DFT results

amorphous As30S70
functional: r2SCAN with HSE06's shift
remark: a learned potential made the glass; this method failed a lab check: Tauc gap, between like materials
computed optical band gap E_g from the Tauc plot: 2.206 eV

amorphous Si22Ge20Te58
functional: r2SCAN with HSE06's shift
remark: a learned potential made the glass; this method failed a lab check: Tauc gap, between like materials
computed optical band gap E_g from the Tauc plot: 0.788 eV

amorphous 47.1B2O3–52.9SiO2 (mol%)
functional: r2SCAN with HSE06's shift
remark: a learned potential made the glass
computed optical band gap E_g from the Tauc plot: 8.086 eV
optical constant n at 633 nm: 1.471

amorphous 61.3Ta2O5–38.7TiO2 (mol%)
functional: r2SCAN with HSE06's shift
remark: a learned potential made the glass
computed optical band gap E_g from the Tauc plot: 4.319 eV
optical constant n at 633 nm: 2.173

amorphous Si59B41 oxynitride with 21% N
functional: r2SCAN with HSE06's shift
remark: a learned potential made the glass
computed optical band gap E_g from the Tauc plot: 6.283 eV
optical constant n at 633 nm: 1.564

amorphous Ge34Sb28Te38
functional: r2SCAN with HSE06's shift
remark: a learned potential made the glass; this method failed a lab check: Tauc gap, between like materials
computed optical band gap E_g from the Tauc plot: 0.302 eV

amorphous Hf0.52Si0.48O0.858N0.761
functional: r2SCAN with HSE06's shift
remark: a learned potential made the glass
computed optical band gap E_g from the Tauc plot: 3.777 eV
optical constant n at 633 nm: 2.110

amorphous Si11Sb7Te55Se27
functional: r2SCAN with HSE06's shift
remark: a learned potential made the glass; this method failed a lab check: Tauc gap, between like materials
computed optical band gap E_g from the Tauc plot: 0.793 eV